Computed values

With r2SCAN+U+rVV10, we obtain for Mn<sub>7</sub>Sb<sub>10</sub>O<sub>18</sub>Br<sub>8</sub> (P-1) a rigidity modulus of 13 GPa and a Young modulus of 35 GPa.